## CaSeO₄ (Cmce, #64), at T = 600 K
DFT (r2SCAN) results
grain-interior phonon thermal conductivity parallel to a at 100 nm grain size: 1.9 W m⁻¹ K⁻¹
grain-interior phonon thermal conductivity parallel to b at 100 nm grain size: 1.5 W m⁻¹ K⁻¹
c-axis κ_ph within one 100 nm crystallite: 2.0 W m⁻¹ K⁻¹

## LiPbP₃O₉ (P1̄, #2), at T = 300 K
DFT (r2SCAN) results
grain-interior phonon thermal conductivity parallel to a at 100 nm grain size: 1.8 W m⁻¹ K⁻¹
grain-interior phonon thermal conductivity parallel to b at 100 nm grain size: 0.96 W m⁻¹ K⁻¹
c-axis κ_ph within one 100 nm crystallite: 0.81 W m⁻¹ K⁻¹

## CsErS2 (R-3m), at 600 K
r2SCAN+rVV10 results
grain-interior phonon thermal conductivity parallel to a at 100 nm grain size: 1.7 W m⁻¹ K⁻¹
grain-interior phonon thermal conductivity parallel to b at 100 nm grain size: 1.7 W m⁻¹ K⁻¹
c-axis κ_ph within one 100 nm crystallite: 1.0 W m⁻¹ K⁻¹

## Ca₅FeO₆ (C2/m, #12), at T = 600 K
r2SCAN+U results
grain-interior phonon thermal conductivity parallel to a at 100 nm grain size: 2.7 W m⁻¹ K⁻¹
grain-interior phonon thermal conductivity parallel to b at 100 nm grain size: 2.4 W m⁻¹ K⁻¹
c-axis κ_ph within one 100 nm crystallite: 2.7 W m⁻¹ K⁻¹